Task: estimate the r²SCAN+rVV10 result for the (100) surface of CaAs2P (P-1).
Answer: surface energy per unit area 0.52 J m-2

Q: What does r²SCAN+rVV10 give for the (010) surface of GeTe2 (Fdd2)?
A: The EA (semi-local DFT) is 4.49 eV and the ionization energy (IE) calculated with a semilocal XC functional is 5.29 eV.

Q: What does r2SCAN meta-GGA give for the (001) surface of Pt3PrB (P4mm)?
A: The surface energy per unit area is 1.43 J m-2.

Task: estimate the r²SCAN+rVV10 result for the (100) surface of Ga4Sc3La2 (P2_1/c).
Answer: electron work function 3.90 eV

Task: estimate the r²SCAN+rVV10 result for Cu2BiO4 (I4_1/a).
Answer: net spin moment 0.00 Bohr magnetons per atom

Q: What does r²SCAN+rVV10 give for Ga15PtSe40 (P1)?
A: The formation energy from the elements is -0.44 eV per atom.

Q: What does r2SCAN meta-GGA give for AlPt5Sb (P4/mmm)?
A: The formation energy from the elements is -0.57 eV per atom.

Q: What does r²SCAN+U+rVV10 give for the (010) surface of sidorenkite (Na3MnCO7P)?
A: The VBM depth below vacuum is 4.18 eV.

Task: estimate the r2SCAN meta-GGA result for La15InSi24O72 (P1).
Answer: volume 14.3 Å³ per atom

Q: What does HSE06 hybrid DFT give for Sr2O2F2 (C2/m)?
A: The net spin moment is 0.00 Bohr magnetons per atom.

Q: What does vdW-DF3-opt2 give for InAsSe (Pnma)?
A: The formation energy from the elements is -0.29 eV per atom.

Task: estimate the r2SCAN meta-GGA result for an isolated Al solute atom in Ir2Co (Immm).
Answer: dissolution energy of aluminum -1.58 eV, dissolution energy of aluminum at saturation 0.49 eV and misfit volume of Al -0.8 Å³

Task: estimate the HSE06, as a correction to r²SCAN+rVV10 result for the (0001) surface of DyHCl2 (P6_3/mmc) (remark: 4f levels left out).
Answer: HSE06 ionization potential 7.83 eV and E_vac − EC (HSE06) 2.46 eV

Q: What does r2SCAN meta-GGA give for the (001) surface of Ca8Y (I4/mmm)?
A: The electron work function is 2.80 eV.

Task: estimate the HSE06 hybrid DFT result for Hg3SeS2 (C2).
Answer: computed smallest direct gap 2.09 eV and computed SOC-corrected band gap 2.08 eV

Task: estimate the HSE06+D3 result for chalcopyrite CdSiAs2 (I-42d).
Answer: formation energy from the elements -0.15 eV per atom
Experiment gives it a formation enthalpy of -74.5 kJ/mol.